With DFT (PBEsol), we obtain for a single Ti adatom on Cu(110) (remark: the same calculation in r2SCAN+rVV10 missed its lab check on barriers; the adatom is metastable, as it's lower once it enters or rearranges the surface) a lowest hopping diffusion barrier of 0.138 eV, a surface migration energy by the hopping mechanism, second easiest direction of 1.715 eV and an energy barrier for the exchange mechanism with a surface atom of 0.107 eV.